Calculated properties

When a 2D sheet of orthorhombic ScGeSe3 (Cmc21, no. 36) (1 layer) is calculated with rVV10, the workfunction is 5.8 eV.

When a trigonal PtPdSb2(10-10) slab (P-3m1, no. 164) (7.1 Å film) is calculated with v2-sregTM, the workfunction is 4.7 eV.